We ran HSE06 on the (1 1 0) facet of AlZn$_{3}$ in No. 123 (slab thickness = 9.8 Å) and found that its theoretical band gap is 0.00 eV.

When the (100) surface of ScZrBi in P4/nmm (10.6 Å film) is calculated with HSE06, the theoretical band gap is 0.00 eV.

We ran MS0 on Zn$_{4}$Mg$_{4}$S$_{3}$O$_{2}$SeTe$_{2}$ in No. 25 and found that its theoretical band gap is 0.00 eV.

When the (0 1 0) facet of BaV$_{2}$O$_{6}$ (barium metavanadate) in No. 12 (slab thickness = 3.7 Å) is calculated with r²SCAN, the theoretical band gap is 3.08 eV.

We ran PBEsol+D3(BJ) on AgAuSb2Te2 in Cm and found that its theoretical band gap is 0.00 eV.

When Au$_{2}$RbCs$_{3}$P$_{2}$ in No. 6 is calculated with MS-B86bl, the theoretical band gap is 1.00 eV.

When the (1 0 0) facet of Ag$_{2}$CaGeSi in No. 107 (slab thickness = 8.5 Å) is calculated with HSE06, the theoretical band gap is 0.00 eV.

We ran r²SCAN on the (1 0 0) facet of CdPb$_{3}$S$_{4}$ in No. 44 (slab thickness = 8.1 Å) and found that its theoretical band gap is 1.83 eV.

Measurements on Pb0.8Sn0.2Te (alloy, Fm-3m) find a band gap of 0.21 eV (300 K, p-type, near-surface region, from extrapolation of capacitance curve, electrolyte capacitance-voltage). When SnPb$_{4}$Te$_{5}$ in No. 139 is calculated with HSE03, the theoretical band gap is 0.79 eV.

When GaRu$_{3}$Ti$_{2}$ in No. 164 is calculated with HSE06, the theoretical band gap is 0.00 eV.

We ran HSE06 on the (1 1 0) facet of Co$_{4}$RuZr$_{5}$ in No. 123 (slab thickness = 4.5 Å) and found that its theoretical band gap is 0.00 eV.

When SnHfSe3 in P21/m is calculated with HSE06, the theoretical band gap is 0.34 eV.

We ran HSE12 on the (0 1 0) facet of NiPdPt$_{2}$Fe$_{2}$ in No. 8 (slab thickness = 3.8 Å) and found that its theoretical band gap is 0.00 eV.

When a (100) film of Ba2SrS3 (about 11 Å thick ({110} on the underlying cubic axes), with Ra for the outermost Ba) is calculated with HSE06, the theoretical band gap is 2.63 eV.

When CuCs$_{4}$Br$_{3}$ in No. 65 is calculated with HSE06, the theoretical band gap is 2.75 eV.

We ran HSE06 on GaB4As3PSb in P1 and found that its theoretical band gap is 1.53 eV.